Simulation summary

## ordered CuGaTe1.5S0.5 [C2]
r2SCAN results
hole conductivity effective mass (directional harmonic mean): 0.243 m₀
max. Γ phonon freq. (computed cell): 300.8 1/cm
mixing energy relative to CuGaS2 and CuGaTe2 in the I-42d structure: 30.51 meV/atom

## Nb2Se5 [Fdd2]
r2SCAN results
remark: doubtful: this method may have relaxed the cell to another structure than the given one
hole conductivity effective mass (directional harmonic mean): 1.308 m₀